Fe₂O₃ [Cm] was studied in r2SCAN, where its largest atomic moment equals 3.76 μB, its magnetisation equals 0.00 T and its lead of parallel spins over the best other order equals -332 meV per magnetic atom. When Fe2O3 (α, corundum, R-3c) is measured, the ordered moment is 5 μB (for Fe, approximate, neutron diffraction). When Fe2O3 (γ, Fd-3m) is measured, the saturation magnetisation is 0.5 T (powder, single-domain recording particles). ordered W₀.₅Mo₀.₅F₃ [Fm3̄m] was studied in r2SCAN+U, where its largest atomic moment equals 1.74 μB, its magnetisation equals 0.00 T and its lead of parallel spins over the best other order equals -104 meV per magnetic atom.